Simulation summary

surface reaction Ir(CH2CHCH2)2(ads) + O(ads) → Ir(CH2CHCH2)(ads) + CH2CH(CH2)O(ads) on Ir(111)
functional: rev-vdW-DF2
remark: this method puts whole depositions too far uphill
ΔE_rxn (species adsorbed separately): 0.23 eV

As2Se3 (C2/m), Sb_As defect, on the 4i site with 3 Se neighbours at a mean 2.47 Å
functional: r2SCAN+rVV10
Bader charge of the Sb atom in charge state 0: 0.95 e

ZrO2 with the monoclinic P21/c structure, Sm acceptors on 6.25% of the cation sublattice, O-site vacancies (1.56%) providing charge compensation, stress-free, one quasi-random Zr30Sm2O63 cell
functional: hybrid DFT (HSE06)
direction-averaged clamped-strain static permittivity: 19.3
smallest eigenvalue of the static ε_r tensor at zero strain change: 16.7
intermediate principal value of the clamped static dielectric tensor: 19.7
largest eigenvalue of the static dielectric tensor at fixed strain: 21.4

an isolated pair of neutral Sb and Hg atoms, lowest electronic state found, relative to the separate atoms
functional: scalar-relativistic Hartree-Fock
remark: not checked against measurements
energy relative to the separated atoms at R = 0.4 Å: 8805.1 eV
energy relative to the separated atoms at R = 0.45 Å: 6160.7 eV
energy relative to the separated atoms at R = 0.5 Å: 4468.3 eV
energy relative to the separated atoms at R = 0.6 Å: 2520.5 eV
energy relative to the separated atoms at R = 0.7 Å: 1467.1 eV
energy relative to the separated atoms at R = 0.8 Å: 880.3 eV

amorphous-phase InGaZnO4, O atom (bonded to 2 In and 1 Ga; to 3 In and 1 Ga without the defect; 2.24 Å from the defect) at an O vacancy (charge +2; the missing O was bonded to 3 In and 1 Ga; nearest metals In at 2.1 Å, Ga at 2.3 Å, In at 2.5 Å, In at 3.0 Å and Ga at 3.3 Å)
functional: DFT (r2SCAN)
remark: not checked against measurements; a learned potential made the glass; includes a lasting rearrangement of the glass; without the cell's charged background, about 0.2 eV higher per unit of positive charge; with the core hole its sign may differ
initial-state oxygen 1s core-electron binding energy minus its mean value in the film without defects: -0.04 eV
initial-state O 1s core-level shift (CLS) from the same atom's binding energy in the pristine structure: 0.52 eV

bare Ru(0001), (1-ethyl-1,4-cyclohexadiene)(ethylbenzene)ruthenium adsorbed on a full inhibitor layer of aniline (bound by aniline → C6H6N* + ½ H2; 1.9 per nm²), less one molecule per cell,, 1.57 nm² cell
functional: rev-vdW-DF2//r2SCAN+rVV10
remark: not checked against measurements
energy of molecular adsorption, with negative values meaning bound: -2.49 eV

the gas-phase dissociation TeH(SiH3)⁺ → Te(SiH3)⁺ + H
functional: ωB97M-V//ωB97X-D3(BJ)
remark: not checked against measurements
fragmentation energy at 0 K: 2.72 eV

amorphous-phase In2O3, O atom (bonded to 3 In; 3.75 Å from the defect) at an O vacancy (charge +2; the missing O was bonded to 4 In; nearest metals In at 2.2 Å, In at 2.5 Å, In at 2.9 Å, In at 3.0 Å and In at 3.6 Å)
functional: LAK on r2SCAN geometries
remark: such values missed their lab check; a learned potential made the glass
¹⁷O quadrupolar coupling constant C_Q: 5.07 MHz

gas-phase dissociation AlCl(NHtBu) → Al(NHtBu) + Cl
functional: CCSD(T)//ωB97X-D3(BJ)
remark: not checked against measurements
D_0: 3.30 eV

non-crystalline In–Ga–Zn oxide with [In]:[Ga]:[Zn] = 2:1:3, O atom (bonded to 1 Ga and 3 Zn; 2.73 Å from the defect) at interstitial H (charge -1; as H on metal; nearest metals Ga at 1.6 Å, Ga at 2.0 Å, Zn at 2.6 Å, Zn at 3.1 Å and In at 3.3 Å)
functional: DFT (r2SCAN)
remark: not checked against measurements; a learned potential made the glass; usually not the lowest form at this charge; without the cell's charged background, about 0.2 eV higher per unit of positive charge; with the core hole its sign may differ
initial-state oxygen 1s core-electron binding energy minus its mean value in the film without defects: 0.26 eV
initial-state O 1s core-level shift (CLS) from the same atom's binding energy in the pristine structure: -0.06 eV

C on S's site in free-standing monolayer 1T-ZrS2
functional: hybrid DFT (HSE06)
remark: the same atoms are lower as another defect; such sites, shapes and spins missed their lab check
total magnetic moment (spin only) in charge state 0: 0.0 μB
nearest-neighbour C–S distance in charge state 0: 1.86 Å
net atomic charge of C from Bader analysis, charge state 0: -1.35 e
total magnetic moment (spin only) in charge state -1: 1 μB
nearest-neighbour C–Zr distance in charge state -1: 2.16 Å
net atomic charge of C from Bader analysis, charge state -1: -1.42 e

hydroxylated α-cristobalite SiO2(101) (single silanols, 4.9 OH/nm²), Si atom (in C3H8ClOSi; bonded to O, C and Cl, and to O of the surface) of the adsorbed product of the step O-Si(nPr)Cl2* + H2O → O-Si(nPr)Cl(OH)* + HCl (earlier: Si(nPr)Cl3 binds at O-H and loses Cl as HCl), coverage 0.61 per nm²
functional: r2SCAN+rVV10
remark: the product may have lower forms
d(Si–O): 1.64 Å
d(Si–C): 1.84 Å
d(Si–Cl): 2.06 Å
interatomic distance of the Si-O bond (adsorbate to substrate): 1.62 Å
vertical offset Δz from the highest non-H atom of the pre-adsorption surface: 1.2 Å